When HgMg4Se2Te3 (R3m) is calculated with DFT (r2SCAN), the volume is 31 Å³ per atom. We ran DFT (PBEsol) on Cu₂ZnI₄ (Fmm2) (remark: doubtful: it relaxed to a cell whose proportions differ from the given one's by over 8%) and found that its energy of formation is -0.5 eV per atom. When FePt₃Pd₁₂ (P4/mmm) (at 5 GPa) is calculated with DFT (PBEsol), the volume is 14 Å³ per atom. We ran DFT (r2SCAN) on Tm₃PbSi (Pm3̄m) and found that its net moment is 1.0 μB per atom.